First-principles data

Within MACE-MPA-0+D3(BJ) (machine-learned potential), an ultrathin sheet of monoclinic ThCaI₆ [C2/m, #12] (3 layers) is found to have an energy of cleavage of 0.2 J m⁻². An ultrathin sheet of monoclinic MoTiS₄ [Cm, #8] (1 layer) was studied in r²SCAN+D3(BJ), where its energy of cleavage equals 0.4 J m⁻².